Calculated properties

Calculations on the (201) surface of ScNiAl [Pnma] (no spin) with DFT-r2SCAN yield a surface energy of 1.73 J m-2.

Calculations on Lu2Co3Ga [P63/mmc] with DFT-r2SCAN yield a bulk modulus of 115 GPa.

With r2SCAN+rVV10, we obtain for Tl$_2$SiSe$_3$ [P$\bar{1}$, no. 2] a bulk modulus of 22 GPa.

Calculations on a neutral N vacancy in CuSi2N3 [Cmc21] with DFT-r2SCAN yield a vacancy-induced Δμ$_{tot}$ of 1 Bohr magnetons.

With DFT-r2SCAN, we obtain for GaZnNi [P4/nmm, no. 129] a magnetic moment of 0.00 μ_B/atom.

With DFT-r2SCAN, we obtain for Ga$_2$Co$_3$Y [Cmmm, no. 65] a ΔE$_f$ of -0.29 eV/atom.

Calculations on BiBa$_2$I [C2/c, no. 15] with r2SCAN+rVV10 yield a magnetic moment of 0.00 μ_B/atom.

With DFT-r2SCAN, we obtain for the (131) surface of TiZr$_2$C$_3$ [C2/m, no. 12] a workfunction of 4.15 eV.

With r2SCAN+rVV10, we obtain for SrSmInS4 [Pnma] an atomic volume of 23.3 Å^3/atom.

With r2SCAN+rVV10, we obtain for Al$_2$HgF$_6$ [Fd$\bar{3}$m, no. 227] a D$_{calc}$ of 5.32 g/cc, a formation energy ΔE$_{cp}$ relative to the most competing phases of 83 meV/atom and an energy of cohesion of 4.90 eV/atom.

With DFT-r2SCAN, we obtain for the (102) surface of B$_2$CS [I$\bar{4}$2d, no. 122] a surface energy of 1.81 J m-2.

Calculations on Al3BN4 [Pmn21] with DFT-r2SCAN yield a D$_{calc}$ of 3.35 g/cc, a formation energy ΔE$_{cp}$ relative to the most competing phases of 172 meV/atom and an energy of cohesion of 5.91 eV/atom.

With DFT-r2SCAN, we obtain for CaYCu4Be3Al3 [C2] a bulk modulus of 101 GPa.

With DFT-HSE06, we obtain for TiZr$_3$Pb$_4$O$_{12}$ [Pm, no. 6] a calculated bandgap of 3.90 eV.

Calculations on H$_{\mathrm{i}}$ in Mg$_3$Tb [Fm$\bar{3}$m, no. 225] with DFT-r2SCAN (remark: 4f moments left out) yield a binding energy (BE) of one additional H atom of 0.21 eV, a volume occupied by a single inserted H atom of 0.8 Å³ and a change in total magnetic moment of the cell on adding one H atom of 0.00 Bohr magnetons.

Calculations on the (100) surface of MnGa [Pnma] with DFT-r2SCAN yield a surface energy of 1.17 J m-2.

Calculations on Zn4TeS3 [R3m] with DFT-r2SCAN yield a ΔE$_f$ of -0.82 eV/atom.

Calculations on ZnCa$_4$O$_5$ [R$\bar{3}$m, no. 166] with DFT-r2SCAN yield a high-frequency dielectric constant ε$_∞$ (r2SCAN) of 3.77.

With DD-r2SCANH with spin-orbit coupling, we obtain for Zn$_3$Li$_3$Rb$_3$TeS$_5$ [Imm2, no. 44] a DD-r2SCANH minimum direct gap minus fundamental gap of 0.00 eV.

With a learned potential, on a structure that the potential relaxed and DFT didn't, we obtain for Y$_2$AsN [Pmmn, no. 59] a mean atomic volume of the structure optimised with a machine-learned potential and not with DFT of 20.24 Å^3/atom, an energy of formation ΔE$_f$ from a machine-learned interatomic potential at the geometry optimized with that potential rather than DFT of -1.711 eV/atom and a ΔE$_{MLIP}$ vs. competing phases (MLIP-relaxed, not DFT-relaxed) of 143 meV/atom.

With DFT-r2SCAN, we obtain for Co$_{11}$Fe [P$\bar{3}$m1, no. 164] a magnetic moment of 1.90 μ_B/atom.

With DFT-r2SCAN, we obtain for HfTe [P$\bar{6}$m2, no. 187] a G of 61 GPa and an elastic modulus of 153 GPa.

With HSE06+D3, we obtain for ordered Bi$_2$Te$_{1.5}$S$_{1.5}$ [R3m, no. 160] a ΔE$_f$ of -0.33 eV/atom.

Calculations on the (0001) surface of Y3Hg2Ga4Ge2 [P-3m1] with DFT-r2SCAN yield a surface energy of 0.52 J m-2.